First-principles data

rev-vdW-DF2 gives the elementary step N$_{2}$O* → N$_{2}$* + O* on EtCp-covered Ru(0001) (1.9 EtCp nm⁻²) (slab cell with a surface area of 1.59 nm²) (remark: not checked against measurements) a ΔE of reaction with adsorbates at infinite separation of -2.48 eV. RPBE//rev-vdW-DF2 predicts that the reaction Ru(cyclo[C(CHCH3)CHCHCHCH])* → Ru* + cyclo[C(CHCH3)CHCHCHCH]* on Ru/Si-terminated CsCl-type RuSi(110) (remark: this method puts whole depositions too far uphill) has a ΔE of reaction with adsorbates at infinite separation of 1.50 eV.